Calculated properties

| Compound | Symmetry | Method | Computed smallest direct band-gap energy E$_{g}$,dir [eV] | Computed band gap including spin-orbit coupling [eV] |
|---|---|---|---|---|
| PbCu$_{2}$TeO$_{6}$ | P1 | HSE06 hybrid DFT | 2.81 | 2.80 |